Computed values

When a free-standing ZrO2 slab (parent phase: monoclinic P21/c, orientation: (-111), cation layers: 6) (bare, doped with 1 N for O and 1 F for O per 44 Å² cell, dopants in the middle layers) is calculated with LDA on r²SCAN+rVV10 geometries (remark: not checked against measurements), the solution energy (taking up HF and NH3 and giving off H2O) is 1.563 eV per N and the magnitude of the change on doping in the vacuum-level step is 0.10 eV.